Simulation summary

[LDA] As3Ir4S4Sb (R3): hole mass (harmonic mean over directions) = 0.519 m_e
[r2SCAN+rVV10] CoCuNiO4 (Imma), Cl_O center (next to 1 Co, 1 Cu and 2 Ni), site fraction 1/16 (remark: doubtful: it includes the strain energy of another functional's geometry): substitution energy = 1.6 eV
[r²SCAN] Ba3Ir2O9Sc (P-3m1), Y_Ba center (site 1 of 2), site fraction 1/6: lattice constant a = 5.734 Å, lattice constant c = 6.976 Å, change in volume per atom = -1.539 %
[r²SCAN] In6PSb5 (C2/m), (100) face, film thickness 12.9 Å: density of states within about 0.2 eV of the Fermi level = 0.381 states/eV per atom